## monoclinic Hg3SnPb2As3Sb3 (Cm, #8)
GGA-PBEsol results
ΔH_f: 0.1 eV/atom

## tetragonal CdZn3Te4 (P-4m2, #115)
GGA-PBEsol results
density: 5.808 g/cm^3
mean nearest-neighbor separation: 2.651 angstrom
a: 4.355 angstrom
unit-cell edge length c: 12.35 angstrom
average Te-site bond length (4 nearest neighbors): 2.670 angstrom

## Ti4RuRh (P4/mmm)
WC results
atomic volume: 15 A^3/atom

## hexagonal CuCN (P6mm, #183), -1.2% biaxial strain parallel to (11-20)
BLYP results
remark: doubtful: it relaxed to a cell whose proportions differ from the given one's by over 8%
conduction-band effective mass: 0.45 m₀

## trigonal CoRhAs2 (P-3m1, #164)
GGA-PBEsol results
DOS near E_F (about ±0.2 eV): 0.621 states/eV per atom
average electron speed at the Fermi level: 5.139 10⁵ m/s
G_VRH: 71.91 GPa
Hill Young's modulus E_H: 190.8 GPa
E − E(P21/m): 59.10 meV atom⁻¹
ν_VRH: 0.327

## tetragonal HgAl2O4 (P-42m, #111)
MS-PBEl results
atomic volume: 14 A^3/atom

## monoclinic C5H5ClIAs (P2_1/m, #11)
DFT-LDA results
remark: doubtful: it includes the strain energy of another functional's geometry
ΔH_f: 0.1 eV/atom

## rhombohedral Cd3SnSeTe3 (R3m, #160)
optB88-vdW results
remark: doubtful: it includes the strain energy of another functional's geometry
ΔH_f: -0.4 eV/atom

## tetragonal Pt5NiAu4 (P4/mmm, #123)
GGA-PBEsol results
ΔH_f: 0.0 eV/atom

## monoclinic AgZn2InSe4 (Pm, #6)
PET-OMat-S (machine-learned potential) results
lowest Γ-point phonon frequency excluding acoustic modes (imaginary reported as negative): 21.01 cm-1

## Pb4Zn3Se7 (R3m), at 2 GPa
PET-OMAD-S (machine-learned potential) results
atomic volume: 23 A^3/atom

## orthorhombic PdAg (Pmmn, #59)
MACE-MPA-0 (machine-learned potential) results
G_VRH: 40.33 GPa
Hill Young's modulus E_H: 108.4 GPa
ν_VRH: 0.344
aggregate compressional wave velocity V_P: 3.981 km/s
transverse elastic wave velocity in the polycrystal: 1.940 km/s
θ_D from the mean sound velocity: 254.4 K